Calculated properties

Task: estimate the r²SCAN result for ZnO [P63mc] (wurtzite structure, in biaxial tension in (10-10), equal strains in the plane, free along its normal) (remark: past the first instability in r2SCAN).
Answer: lowest vibrational frequency of a small supercell biaxially strained by 14% (rigid translations removed, imaginary shown as negative) 1.84 THz

Q: What does r2SCAN on r2SCAN+rVV10 geometries give for a surface Ir atom (bonded to H and 9 Ir; 1.2 Å below the adsorbate-free surface's top heavy atom) beside intact adsorbed SiH2(NMe2)2 on Ir(111), with a quarter layer of O in fcc hollows (2×2) (coverage 0.98 per nm²) (remark: at best metastable, as a reacted form is lower)?
A: The Bader charge on Ir in the ground state is -0.02 e and the QTAIM charge of Ir in the presence of the core hole, including the hole's charge is -0.18 e.

Q: What does r2SCAN-D4/SMD//B3LYP-D4 give for the breaking of the Ga-As bond in a cluster model of GaAs, Ga(OH)2(H2O)-AsH2, on reaction with H3PO4 in the aqueous phase (6 added explicit waters, c(etchant) = 1 mol/L, via initial addition of the new group to the metal) (remark: this method missed its lab check; includes the metal's uptake of water; the metal may hold too few waters)?
A: The ΔG of the reactant complex vs. separated reactants (25 °C) is -28.5 kJ/mol, the ΔG‡(TS1) vs. separated reactants (Ga–O formation, 25 °C) is 1.0 kJ/mol, the relative Gibbs energy of intermediate 1 (bond intact, new group other than H2O on the metal center, 25 °C, separated reactants = 0) is -43.6 kJ/mol, the relative Gibbs energy of TS2 (hydrogen transfer, 25 °C, separated reactants as zero) is 23.4 kJ/mol, the Gibbs energy of the 2nd intermediate with respect to the infinitely separated reactants at 25 °C (bond retained, new group other than water coordinated to the metal) is -11.7 kJ/mol and the Gibbs free energy change from the separated reactants to the product complex at 25 °C is -29.6 kJ/mol.

Task: estimate the r2SCAN on r2SCAN+rVV10 geometries result for a C atom (bonded to H and 2 C, and to 2 Co of the surface; one of 2 alike) of intact adsorbed (benzene)(1,3-cyclohexadiene)ruthenium on bare Co(0001) surface (at a coverage of 1.19/nm²) (remark: partly dissociated, with a bond stretched by over 18%).
Answer: Bader charge on C in the ground state -0.28 e, QTAIM charge of C in the presence of the core hole, including the hole's charge -1.18 e and Bader electrons gained by the adsorbate upon core-hole creation (overestimates the charge transfer) 0.91

Q: What does r2SCAN+rVV10 give for the band of the Ru-C stretch of CH2 bonded to C and Ru (mixed with the skeletal bend at C bonded to three C and Ru; the lower in wavenumber of 2 such; one mode per cell) at the reacting site after the step Ru(dmbd)(CO)3 → Ru(dmbd)(CO)2* + CO* (dmbd = 2,3-dimethylbutadiene) on pristine Al(111) (simulation cell of 1.1 nm²) (remark: the product may have lower forms)?
A: The average length of the stretching bonds is 2.268 Å, the longitudinal interatomic force constant (Cartesian IFC) of the bond is 2.1 eV/Å² and the share of the assigned vibration in the band is 28 %.

Task: estimate the r²SCAN result for the Ir_i defect in α-aluminum oxide (charge-state-specific ground-state geometry) (remark: not checked against measurements).
Answer: (+/2+) double donor level above the valence band 3.77 eV, pressure coefficient of ε(+2/+1) − EV 7 meV/GPa and shift per unit pressure of the (+2/+1) trap depth measured from the conduction band edge, EC − ET 43 meV/GPa

Task: estimate the r²SCAN result for an O atom (bonded to 3 In and 1 Ga; 2.92 Å from the defect) at an O vacancy with one H 2.1 Å away (charge -1; as H on metal; the missing O was bonded to 2 In and 1 Ga; the metals nearest to the vacant site are Ga at 1.5 Å, In at 1.7 Å, In at 2.3 Å, Ga at 3.8 Å and In at 3.9 Å) in a-In–Ga–Zn–O with cation ratio In:Ga:Zn = 2:1:1 (remark: not checked against measurements; a learned potential made the glass; metals trap two of the electrons, and in HSE06 such forms are almost never as stable as charge +1; without the cell's charged background, about 0.2 eV higher per unit of positive charge; with the core hole its sign may differ).
Answer: initial-state oxygen 1s core-electron binding energy minus its mean value in the film without defects 0.15 eV and initial-state chemical shift of the O 1s XPS binding energy from the same atom's defect-free value -0.24 eV

Q: What does B3LYP-D4/C-PCM give for H2F3⁻ attack on the phosphosilicate glass (PSG) model cluster Si(OH)3-OPO(OH)2 in water with rupture of the Si–O bond (3 extra explicit H2O, [etchant] = 1 M, associative pathway) (remark: this method missed its lab check)?
A: The free energy rise between the two structures that determine the ωB97M-V barrier (25 °C) is 49.7 kJ/mol.

Q: What does r2SCAN+rVV10 give for the band of the Si-H stretch of SiH3 bonded to Si (one mode per cell) at the reacting site after the step Si2H6(g) → Si2H5* + H* (at two neighbouring top atoms (bare Si and bare Si)) on otherwise hydrogen-terminated Si(111) surface (simulation cell of 1.2 nm²) (remark: not checked against measurements; the product may have lower forms)?
A: The out-of-plane IR intensity per cell is 13 km/mol.

Task: estimate the transition-state theory with Eckart tunneling on r2SCAN-D4//ωB97X-D3(BJ) result for the gas-phase reaction Hf(CH3O)2Cl2 + CH3OH → Hf(CH3O)3Cl + HCl (remark: the same calculation in ωB97M-V missed its lab check on rates).
Answer: log10(k∞/cm³ molecule⁻¹ s⁻¹) at 100 °C -15.5, log10(k∞/cm³ molecule⁻¹ s⁻¹) at 200 °C -15.3, log10(k∞/cm³ molecule⁻¹ s⁻¹) at 300 °C -15.1 and log10(k∞/cm³ molecule⁻¹ s⁻¹) at 400 °C -15.0

Task: estimate the r2SCAN with half a core hole result for an O atom (neighbours Zn at 1.92 Å (which has 4 O), Zn at 1.98 Å (5 O), In at 2.07 Å (6 O)) in amorphous In-Zn oxide (In:Zn = 1:2) (defect-free, quenched sample 3, 1 eV broadening, energy scale calibrated to ZnO's measured peak) (remark: not checked against measurements; a learned potential made the glass).
Answer: O K-edge absorption intensity at the top of peak 1 of 3 (as a cross section) 1.21 Mb, O K-edge XAS intensity at the top of peak 2 of 3 (as a cross section) 0.69 Mb and O K-edge NEXAFS cross section at the 3rd of 3 maxima 0.58 Mb

Task: estimate the RPBE result for boundary diffusion of the substitutional-Ge/Al-site-vacancy pair along the Σ3 (111) symmetric tilt boundary with [1-10] tilt axis in CsCl-type IrAl (remark: not checked against measurements).
Answer: E_segr vs the same defect in bulk IrAl (<0 = bound) 0.45 eV

Task: estimate the r2SCAN ΔSCF on HSE06 geometries result for a Hf atom (bonded to 6 O at 2.01 to 2.25 Å and 1 F at 2.20 Å; bonded to the added F; 0.2 Å into the amorphous HfO2 from the interface) at an O vacancy with added 2 F (charge +2; 1.5 Å into the amorphous HfO2 from the interface) in a stack of amorphous HfO2 on amorphous InGa3Zn2O8 (remark: atoms' shifts narrowly missed their lab check; one small model of the interface; includes a wider rearrangement of the stack; the frozen core made Hf's shifts 21% too large in test molecules).
Answer: EB(Hf 4f, with defect) − EB(Hf 4f, same atom without defect) 0.41 eV

Q: What does r²SCAN give for an In atom (with a share of the trapped electrons; neighbours O at 2.07, 2.16, 2.26, 2.37 and 2.39 Å; nearest metal In at 2.94 Å; 6.71 Å from the defect) at an O vacancy holding one H (charge -1; as H on metal; the missing O was bonded to 3 In and 1 Zn; nearest metals In at 1.8 Å, In at 2.3 Å, Zn at 2.7 Å, In at 3.7 Å and In at 3.8 Å) in In-Zn-O in the amorphous phase (In:Zn at. ratio 2:1) (remark: not checked against measurements; a learned potential made the glass; it may ionize in a larger cell; metals trap two of the electrons, and in HSE06 such forms are almost never as stable as charge +1; without the cell's charged background, about 0.2 eV higher per unit of positive charge; with the core hole its sign may differ)?
A: The initial-state indium 1s core-electron binding energy minus its mean value in the film without defects is 0.23 eV and the initial-state chemical shift of the In 1s XPS binding energy from the same atom's defect-free value is -0.08 eV.

Task: estimate the rev-vdW-DF2 result for an ordered monolayer of the amine C18H39N (R-NH2 → RNH2*, R = octadecyl) on unfunctionalized RuO2(110) (coverage 5.1 molecules nm⁻², 2 per surface cell) (remark: this kind of calculation missed its lab check; r2SCAN+rVV10's magnetism here may be an artefact; without spin, though the layer may be magnetic).
Answer: monolayer thickness (top atom of the uncoated surface to top atom of the molecules, excluding H) 21.7 Å

Q: What does LAK on r2SCAN geometries give for an O atom (bonded to 1 In and 2 Ga at 1.83 to 2.17 Å) in amorphous In-Ga-Zn oxide (In:Ga:Zn = 3:2:1) (defect-free, quenched sample 8) (remark: such values missed their lab check; a learned potential made the glass)?
A: The ¹⁷O quadrupolar coupling constant C_Q is 4.52 MHz.

Q: What does ωB97M-V/C-PCM//B3LYP-D4 give for the aqueous cleavage of the Zr-O bond of Zr(OH)F2-OZr(OH)3 (a cluster model of ZrO2) by acid hydrolysis with H3O⁺ (3 further explicit waters, etchant at 1 mol/L, hydrolysis) (remark: this method missed its lab check; the metal has fewer neighbors than in many solids, so may react far more easily than its film; the metal may hold too few waters; ωB97M-V's barriers on metals are below measured ones; forms with a further bridge, which can be much lower, were left out)?
A: The maximum Gibbs energy rise from the reactants or any minimum to a later transition state at 25 °C is 69.7 kJ/mol and the per-bond log10 TST rate (rate in s⁻¹) for 1 M etchant at T = 25 °C is 0.6.

Q: What does rev-vdW-DF2 give for solid Cr(C5H5)(allyl)(CO)2 (molecular crystal, SG P21/c, 8 f.u./primitive cell, disordered structure treated as ordered)?
A: The mean Cr–C bond distance is 2.117 Å, the minimum intermolecular O–H distance is 2.29 Å, the minimum intermolecular C–H distance is 2.57 Å, the shortest nonbonded C...C distance between molecules is 3.21 Å and the minimum intermolecular Cr–C distance is 4.37 Å.

Q: What does binary-encounter-Bethe (BEB) theory on G0W0 levels//ωB97X-D3(BJ) give for gaseous ZrCl2Br2 (name: dibromodichlorozirconium) (remark: not checked against measurements)?
A: The total electron-impact ionization cross section Q_ion(100 eV) is 18.0 Å², the total electron-impact ionization cross section Q_ion(200 eV) is 13.7 Å², the total electron-impact ionization cross section Q_ion(500 eV) is 7.79 Å² and the total electron-impact ionization cross section Q_ion(1000 eV) is 4.66 Å².

Task: estimate the r²SCAN result for an O atom (neighbours Ga at 1.88 Å (which has 4 O), Zn at 1.97 Å (4 O), In at 2.22 Å (5 O), In at 2.33 Å (5 O); 2.85 Å from the defect) at interstitial H (charge -1; as H on metal; nearest metals In at 1.8 Å, Zn at 2.7 Å, In at 2.9 Å, In at 3.3 Å and Ga at 3.3 Å) in amorphous In-Ga-Zn oxide (In:Ga:Zn = 10:1:1) (remark: not checked against measurements; a learned potential made the glass; the structure isn't a minimum in HSE06; usually not the lowest form at this charge; without the cell's charged background, about 0.2 eV higher per unit of positive charge; with the core hole its sign may differ).
Answer: initial-state oxygen 1s core-electron binding energy minus its mean value in the film without defects 0.45 eV and initial-state chemical shift of the O 1s XPS binding energy from the same atom's defect-free value -0.54 eV

Q: What does HSE give for the Be_Al–Ti_Al complex in aluminum nitride (charge +1, spin 1/2, about Cs symmetry, nucleus: N with 4 Al at 1.89 Å, 2.89 Å from the atom with the most spin)?
A: The a_iso(¹⁴N) is 3.55 MHz, the dipolar hyperfine coupling T of ¹⁴N (A∥ = A_iso + 2T) is 2.53 MHz, the e²Qq/h (¹⁴N) is 0.22 MHz, the EFG asymmetry parameter η is 0.26, the Voronoi spin population of the atom is 0.043 electrons and the atomic s spin population ρs (PAW sphere) is 0.002 electrons.

Task: estimate the optB88-vdW//rev-vdW-DF2 result for the reaction Cu(hfac)(cod)* → Cu(cyclo[CH2CH2CHCHCH2CHCHCH])(hfac)* + H* on Al-terminated θ-CuAl2(001) precovered with 13.7 H per nm² (1.83 nm² cell, cod: 1,5-cyclooctadiene, hfac: hexafluoroacetylacetonate) (remark: the same calculation in rev-vdW-DF2 missed its lab check on clean surfaces' barriers; the surface itself rearranges; the layer rearranges into a higher form than its reference, and a lower one may exist; may include a further rebuilding of the surface; it binds differently on the clean surface).
Answer: coverage-induced shift of the transition-state energy from its clean-surface value, both relative to the gas phase 0.63 eV

Task: estimate the r2SCAN+rVV10 on rescaled rev-vdW-DF2 geometries result for substitutional Zr at a site 4.6 Å below the Pt(111) surface (remark: the same calculation in rev-vdW-DF2 missed its lab check on pure metals).
Answer: formation energy of substitutional Zr on the Pt site (referenced to the elemental solids) -4.67 eV

Q: What does rev-vdW-DF2 give for NiCp(NO) adsorbed on Si-terminated NiSi2(111) precovered with 7.8 H per nm² (A = 1.15 nm²) (remark: the layer rearranges into a higher form than its reference, and a lower one may exist)?
A: The net Bader charge of the adsorbate is -1.76 e, the work function shift upon adsorption is -0.40 eV and the wavenumber of the stiffest harmonic adsorbate mode is 3157 1/cm.

Task: estimate the RPBE result for an O vacancy near the interface of Al2O3 on As-terminated In0.5Ga0.5As(001) (2.8 Å into the amorphous Al2O3 from interface 1, the upper As-terminated (001) face of In0.5Ga0.5As against Al2O3, total charge 0, reaction: the O vacancy + H2 → 2 H on its cations) (remark: one path at one site in one model; not checked against measurements).
Answer: activation energy of the forward reaction 0.97 eV, reverse activation energy 1.51 eV and energy change of the reaction (products minus reactants) -0.54 eV

Q: What does PBEsol on HSE06 geometries give for the Al_Sn–Al_Sn complex in rutile tin dioxide (charge 0, spin 1, about C1 symmetry, nucleus: Al with 6 O at 1.87 to 2.17 Å, part of the defect, 2.17 Å from the atom with the most spin) (remark: not a gapped ground state in this method)?
A: The ²⁷Al nuclear quadrupole coupling constant (NQCC) is -3.37 MHz and the Voronoi spin population of the atom is -0.007 electrons.

Task: estimate the HSE result for the Si_B defect in c-boron nitride (charge 0, spin 1/2, about C3v symmetry, nucleus: N with 4 B at 1.57 Å, 2.99 Å from the atom with the most spin, mean of 3 alike) (remark: this charge is never the stable one; the cell is far too small for this state).
Answer: smallest-magnitude principal value of the ¹⁴N hyperfine tensor 18.0 MHz, principal component of A(¹⁴N) with the second-largest magnitude 18.0 MHz, principal ¹⁴N hyperfine coupling constant of largest magnitude 18.1 MHz and core-polarization correction to the ¹⁴N Fermi-contact hyperfine coupling 0.46 MHz

Q: What does ωB97M-V//r2SCAN+rVV10 with a CCSD(T) cluster correction give for the reaction H(g) + CH3* → CH4(g) (abstraction by a radical) at a surface C atom on otherwise H-covered diamond(110) (a neighbouring C bears H, 1.07 nm² cell) (remark: r2SCAN+rVV10 missed its lab check on barriers)?
A: The forward reaction barrier from the adsorbed state is 1.10 eV, the ΔE‡ measured from the infinitely separated reactants is 1.09 eV, the reverse barrier from the adsorbed products is 2.93 eV and the overall energy barrier including desorption (largest rise from any state to a later one) is 1.10 eV.

Q: What does r²SCAN give for an O atom (bonded to 3 Ga; 2.68 Å from the defect) at an O vacancy holding two H (charge +2; as one H on metal and a hydroxyl; the missing O was bonded to 3 Ga; nearest metals Ga at 1.9 Å, Ga at 2.3 Å, Ga at 2.5 Å, Ga at 2.7 Å and Ga at 2.9 Å) in amorphous Ga2O3 (remark: such values missed their lab check; a learned potential made the glass)?
A: The ¹⁷O quadrupolar coupling constant C_Q is 5.36 MHz and the EFG asymmetry parameter η is 0.47.

Task: estimate the r²SCAN result for the Os_Ti defect in antiferrodistortive STO (μ_tot(q = +4) = 0 μB, μ_tot(q = +3) = 1 μB) (remark: depends on the cell's size; may include a distortion of the host itself; this method missed its lab check).
Answer: (3+/4+) transition level above the valence band 0.44 eV and (3+/4+) transition level below the conduction band 1.86 eV

Task: estimate the r²SCAN result for the N_O–V_O complex in m-hafnia (O sites: CN = 4 to Hf, d_avg = 2.20 Å, and CN = 3 to Hf, d_avg = 2.08 Å, M = 1 μB (q = +2), 0 μB (q = +1), metastable at q = +2) (remark: one charge is never the lowest (negative U); from an extrapolated curve; such values missed their lab check).
Answer: Franck–Condon energy EFC in final charge state +2, from the ground-state geometry of initial charge state +1 0.95 eV and Huang–Rhys factor in charge state +2, starting from the geometry of charge state +1 34

Task: estimate the r²SCAN result for an O atom (bonded to 2 Ga and 2 Zn; 2.60 Å from the defect) at an O vacancy with one H 2.2 Å away (charge -1; as H on metal; the missing O was bonded to 1 Ga and 3 Zn; the metals nearest to the vacant site are Zn at 1.5 Å, Zn at 1.9 Å, Zn at 2.1 Å, Ga at 2.3 Å and Ga at 3.4 Å) in Ga-Zn-O in the amorphous phase (Ga:Zn at. ratio 1:1) (remark: such values missed their lab check; a learned potential made the glass; the structure isn't a minimum in HSE06; metals trap two of the electrons).
Answer: ¹⁷O quadrupolar coupling constant C_Q -2.36 MHz and EFG asymmetry parameter η 0.83